Simulation summary

Formula & Symmetry & Theory & Result \\
\hline
Ba$_{2}$Sc$_{12}$Pd$_{10}$CuSb$_{12}$S$_{2}$ & No. 25 & r²SCAN & density 6.54 g/cc; ΔE vs. competing phases 32 meV atom⁻¹; cohesive energy per atom 4.64 eV atom⁻¹; electronic density of states at the Fermi level N(E$_{F}$) 0.11 per eV per atom \\
Hf$_{5}$Ge$_{4}$ & No. 62 & r²SCAN & density 11.74 g/cc; ΔE vs. competing phases -35 meV atom⁻¹; cohesive energy per atom 6.02 eV atom⁻¹; electronic density of states at the Fermi level N(E$_{F}$) 0.36 per eV per atom \\
ordered Cd$_{0.5}$Zn$_{0.5}$BeTe$_{2}$ & No. 82 & r²SCAN & density 5.47 g/cc; ΔE vs. competing phases 23 meV atom⁻¹; cohesive energy per atom 2.90 eV atom⁻¹ \\
Rb$_{2}$CuVTe$_{4}$ & No. 70 & r2SCAN+rVV10 & density 4.77 g/cc; ΔE vs. competing phases 7 meV atom⁻¹; cohesive energy per atom 3.30 eV atom⁻¹ \\
Rh7AsP3 & I4/mmm & r²SCAN & density 8.84 g/cc; ΔE vs. competing phases 39 meV atom⁻¹; cohesive energy per atom 5.40 eV atom⁻¹; electronic density of states at the Fermi level N(E$_{F}$) 0.32 per eV per atom \\
CsNi$_{2}$Te$_{3}$ & No. 166 & r2SCAN+rVV10 & density 5.92 g/cc; ΔE vs. competing phases 33 meV atom⁻¹; cohesive energy per atom 3.49 eV atom⁻¹ \\
MgMn$_{2}$Fe$_{4}$Sn$_{6}$ & No. 65 & r²SCAN & density 7.72 g/cc; cohesive energy per atom 3.55 eV atom⁻¹; electronic density of states at the Fermi level N(E$_{F}$) 0.517 per eV per atom \\
La7In3O2 & I4/mmm & r²SCAN & density 6.55 g/cc; ΔE vs. competing phases 45 meV atom⁻¹; cohesive energy per atom 4.76 eV atom⁻¹; electronic density of states at the Fermi level N(E$_{F}$) 0.42 per eV per atom \\